First-principles data

hexagonal Ti5Si3 (P63/mcm, No. 193), Mn5Si3-type structure, in tension along [10-10], other stresses relaxed by r²SCAN => d(Ti–Si) of the most stretched bond at tensile strain ε = 0% 2.560 Å, d(Ti–Si) of the most stretched bond at tensile strain ε = 1% 2.580 Å, d(Ti–Si) of the most stretched bond at tensile strain ε = 2.5% 2.612 Å, d(Ti–Si) of the most stretched bond at tensile strain ε = 5% 2.670 Å, d(Ti–Si) of the most stretched bond at tensile strain ε = 7.5% 2.732 Å, d(Ti–Si) of the most stretched bond at tensile strain ε = 10% 2.800 Å
hexagonal TiSi2 (P6222, No. 180), C40 structure, in tension along [10-10], other stresses relaxed by r²SCAN => d(Ti–Si) of the most stretched bond at tensile strain ε = 0% 2.759 Å, d(Ti–Si) of the most stretched bond at tensile strain ε = 1% 2.788 Å, d(Ti–Si) of the most stretched bond at tensile strain ε = 2.5% 2.831 Å, d(Ti–Si) of the most stretched bond at tensile strain ε = 5% 2.905 Å, d(Ti–Si) of the most stretched bond at tensile strain ε = 7.5% 2.984 Å, d(Ti–Si) of the most stretched bond at tensile strain ε = 10% 3.074 Å